Calculated properties

Calculations on hauerite (MnS2) in Pa-3 with SCAN yield a single-crystal elastic constant C33 of 131 GPa, a single-crystal elastic constant C44 of 38.2 GPa and a single-crystal elastic constant C66 of 38.2 GPa.